{"formula": "low-density amorphous InGaZnO4 (5.53 g/cm³)", "case": "O atom (of a hydroxyl; neighbours Zn at 2.12 Å (which has 4 O), In at 2.17 Å (5 O), In at 2.21 Å (6 O); H at 0.986 Å; 0.99 Å from the defect) at interstitial H (charge +1; as a hydroxyl; nearest metals In at 2.5 Å, Zn at 2.6 Å, In at 2.6 Å, Zn at 2.7 Å and Ga at 2.9 Å)", "xc": "LAK ΔSCF on r²SCAN geometries", "remark": "a learned potential made the glass; includes a lasting rearrangement of the glass; without the cell's charged background, about 0.2 eV higher per unit of positive charge", "oxygen 1s core-level binding energy minus its mean value in the film without defects [eV]": 1.55}